Compound	Space group	Functional	(S²σ)_max along the best-performing axis (n-type, T = 600 K, AMSET) [μW/(cm K²)]	Electrical conductivity at an electron concentration of 10¹⁹ cm⁻³ and 600 K (AMSET) [S/cm]	AMSET-calculated mobility at 600 K for an electron concentration of 10¹⁹ cm⁻³ [cm²/Vs]
AgGa₃As₂Se₂	No. 115	AMSET without the carriers' screening of phonons (r2SCAN's bands fitted to HSE06's, with spin-orbit coupling)	8.6	532	332